Calculated properties

Q: What does DFT (r2SCAN) give for HfTaAl (space group P63/mmc) (on the lattice of HfZrAl) (remark: doubtful)?
A: The electronic DOS in a window of about ±0.2 eV centered on the Fermi energy is 0.410 states/eV per atom.

Q: What does DFT (r2SCAN) give for MgW2O6 (space group P-31m)?
A: The electronic DOS in a window of about ±0.2 eV centered on the Fermi energy is 0.711 states/eV per atom.

Task: estimate the MS-PBEl result for HfTiSe2Te2 (space group Cm).
Answer: electronic DOS in a window of about ±0.2 eV centered on the Fermi energy 0.223 states/eV per atom

Task: estimate the DFT (PBEsol) result for Mo₂RhPt (space group Cmmm) (shear strain of +2.25% between the [100] and [010] directions).
Answer: electronic DOS in a window of about ±0.2 eV centered on the Fermi energy 0.755 states/eV per atom, avg. Fermi velocity v_F 4.511 10⁵ m/s, E(ε) − E(0) 4.760 meV per atom and shear component of the stress tensor 4.653 GPa

Task: estimate the DFT (LDA) result for Ta₂SiSeTe (space group P3m1).
Answer: electronic DOS in a window of about ±0.2 eV centered on the Fermi energy 0.272 states/eV per atom

Q: What does WC give for L12 TiIr3 (space group Pm-3m)?
A: The electronic DOS in a window of about ±0.2 eV centered on the Fermi energy is 0.690 states/eV per atom and the avg. Fermi velocity v_F is 4.811 10⁵ m/s.

Task: estimate the hybrid DFT (HSE06) result for Sc2CoAl (space group P4/mmm).
Answer: electronic DOS in a window of about ±0.2 eV centered on the Fermi energy 0.348 states/eV per atom, spin polarisation near the Fermi level -4.03 % and largest on-site spin moment 1.678 μB

Task: estimate the revTPSS result for Pt₇Pd (space group Fm3̄m) (under 3 GPa pressure).
Answer: electronic DOS in a window of about ±0.2 eV centered on the Fermi energy 1.846 states/eV per atom